DFT results

According to r2SCAN+D3(BJ), WCl3Br (space group Immm, no. 71) has a lattice parameter along the a axis of 6.606 angstrom, a cell parameter along the b axis of 8.002 angstrom and a cell parameter along the c axis of 9.234 angstrom.